First-principles data

When thermal ALD of Ru on Ru(0001) using Ru(MeCp)2 followed by HCOOH (doses: 10 Pa for 2 s then 100 Pa for 10 s, with 5 s purges) is calculated with a mean-field microkinetic model on rev-vdW-DF2 (worse than guessing on published processes) (remark: this model missed its lab check; the model has no sink for the precursor's carbon, so any that stays limits growth; self-limited growth, with solid C favoured), the net Ru GPC at 400 °C is 0.85 atoms/nm².